First-principles data

When the reaction Hf(NMe2)4 → C8H23HfN4* + H* (by C-H scission; Hf(NMe2)4 = tetrakis(dimethylamido)hafnium) at a full inhibitor layer of pinacolborane (bound by HBpin → BC6H12O2* + ½ H2; 2.7 per nm²) on W(110) (clean surface) (surface cell area 1.48 nm²) is calculated with r2SCAN+rVV10, the transition-state C–H distance (reacting atoms) is 1.85 Å, the transition-state H–W distance (reacting atoms) is 1.96 Å and the transition-state C–W distance (reacting atoms) is 3.18 Å. We ran transition-state theory on ωB97M-V//r2SCAN+rVV10 on H2 adsorbed on methylated amorphous SiO2 (a model of SiOCH), with 2.8 Si-CH3 and 1.4 OH per nm², carrying the product of O-H* + Mo(MeCp)(CO)2(NO) → O-Mo(CO)2(NO)* + MeCpH (A = 1.45 nm², P = 10 Pa) (remark: not checked against measurements; one patch of a glass that a learned potential made; the slab may have a lower form) and found that its base-10 logarithm of the equilibrium fractional coverage of the intact adsorbate at 250 °C, without reactions is -9.5.